DFT results

Crystal  System  Method  Remark  O 1s BE shift (initial state only) vs. mean O BE of the defect-free film [eV]  Defect-induced initial-state shift in the O 1s binding energy of the same atom [eV]
non-crystalline InGaZnO4 formed by cooling at 3 kelvin per picosecond  O atom (bonded to 1 In, 2 Ga and 1 Zn; 2.63 Å from the defect) at interstitial H (charge -1; as a hydroxyl; nearest metals Ga at 2.4 Å, Ga at 2.4 Å, In at 2.6 Å, In at 2.7 Å and In at 2.9 Å)  r²SCAN  not checked against measurements; a learned potential made the glass; metals trap two of the electrons, and in HSE06 such forms are almost never as stable as charge +1; without the cell's charged background, about 0.2 eV higher per unit of positive charge; with the core hole its sign may differ  -0.15  -0.13